{"compound": "HfTaN₂", "space_group": "P6̄m2", "method": "PET-OMAD-S (machine-learned potential)", "elastic constant C44 [GPa]": 135.5}